Eu₅NiSn₃ (space group P6₃/mcm) by PBE+U → cell parameter a 9.955 angstrom, c-axis length 6.729 angstrom
ordered Mo₀.₅W₀.₅S₀.₅Se₁.₅ (space group P3m1), under uniaxial strain of +1.5% in the [0001] direction by rev-vdW-DF2 → cell parameter a 3.266 angstrom, c-axis length 13.07 angstrom, theoretical density 7.547 g/cm^3, average nearest-neighbor distance 2.502 angstrom, shortest center-to-vertex distance in the Se coordination polyhedron 2.540 angstrom, distance from Se to its farthest first-shell neighbor 2.542 angstrom
V₄MnO₁₀ (space group C2/m) by PBE+U → cell parameter a 20.23 angstrom, b 3.651 angstrom, c-axis length 9.990 angstrom, cell angle beta (conventional cell) 98.30 degrees
ordered TiSi₀.₅Ge₀.₅ (space group Pmmm), under an applied pressure of 10 GPa by PBE → cell parameter a 3.601 angstrom, b 3.750 angstrom, c-axis length 4.253 angstrom, theoretical density 5.680 g/cm^3, average nearest-neighbor distance 2.599 angstrom, shortest center-to-vertex distance in the Si coordination polyhedron 2.599 angstrom
ordered ScIn₀.₅Ga₀.₅Se₃ (space group R3) by PBEsol → cell parameter a 6.718 angstrom, c-axis length 18.07 angstrom, theoretical density 5.278 g/cm^3, average nearest-neighbor distance 2.618 angstrom, shortest center-to-vertex distance in the Se coordination polyhedron 2.586 angstrom, distance from Se to its farthest first-shell neighbor 2.825 angstrom
Y₂InN₃ (space group Immm) by PBE → cell parameter a 3.441 angstrom, b 4.883 angstrom, c-axis length 10.16 angstrom, theoretical density 6.509 g/cm^3, average nearest-neighbor distance 2.411 angstrom
Cr2Nb4Si5 (space group Ibam) by PBE → cell parameter a 7.884 angstrom, b 16.30 angstrom, c-axis length 4.958 angstrom
NaCl-type SnSe by LDA → cell parameter a 5.888 angstrom, theoretical density 6.431 g/cm^3, average nearest-neighbor distance 2.944 angstrom [measured: a = 6.02 Å (halite, 298 K); SnSe (orthorhombic distorted rock salt, Pnma): density 6.18 g/cm³ (300 K)]
CuInAl (space group Amm2), under uniaxial strain of +1.5% in the [100] direction by PBE → cell parameter a 9.184 angstrom, b 5.107 angstrom, c-axis length 9.074 angstrom, theoretical density 6.410 g/cm^3, average nearest-neighbor distance 2.667 angstrom, shortest center-to-vertex distance in the Cu coordination polyhedron 2.553 angstrom
TaW2 (space group Fmmm) by PBEsol → cell parameter a 3.181 angstrom, b 4.540 angstrom, c-axis length 13.50 angstrom, theoretical density 18.70 g/cm^3, average nearest-neighbor distance 2.727 angstrom, shortest center-to-vertex distance in the W coordination polyhedron 2.704 angstrom
TaMoS₃Se (space group P3m1), under uniaxial strain of -1% in the [11̄00] direction by rev-vdW-DF2 → cell parameter a 3.254 angstrom, c-axis length 12.46 angstrom, theoretical density 6.526 g/cm^3, average nearest-neighbor distance 2.457 angstrom, shortest center-to-vertex distance in the Ta coordination polyhedron 2.443 angstrom, distance from Ta to its farthest first-shell neighbor 2.586 angstrom
Sc₄CoP (space group P4/mcc) by PBE → cell parameter a 6.371 angstrom, c-axis length 5.614 angstrom
Sr₃GeS (space group P3m1), (0001) biaxial strain, ε = +1% by PBEsol → cell parameter a 4.899 angstrom, c-axis length 8.330 angstrom, theoretical density 3.526 g/cm^3, average nearest-neighbor distance 3.037 angstrom, shortest center-to-vertex distance in the S coordination polyhedron 2.991 angstrom, distance from S to its farthest first-shell neighbor 3.049 angstrom
InScAl₂O₆ (space group P2₁/c), (001) biaxial strain, ε = +1% by PBE → cell parameter a 8.596 angstrom, b 5.188 angstrom, c-axis length 5.132 angstrom, theoretical density 4.503 g/cm^3, average nearest-neighbor distance 1.853 angstrom, shortest center-to-vertex distance in the O coordination polyhedron 1.783 angstrom
SnPt₃SSe₇ (space group P3m1), (0001) biaxial strain, ε = +2.4% by PBE+D3(BJ) → cell parameter a 3.861 angstrom, c-axis length 19.58 angstrom, theoretical density 8.466 g/cm^3, average nearest-neighbor distance 2.579 angstrom, shortest center-to-vertex distance in the Se coordination polyhedron 2.544 angstrom, distance from Se to its farthest first-shell neighbor 2.735 angstrom
In₄ISe₂S (space group Cm), under an applied pressure of 1 GPa by rev-vdW-DF2 → cell parameter a 11.21 angstrom, b 7.072 angstrom, c-axis length 8.014 angstrom, theoretical density 5.705 g/cm^3, average nearest-neighbor distance 2.820 angstrom, shortest center-to-vertex distance in the Se coordination polyhedron 2.672 angstrom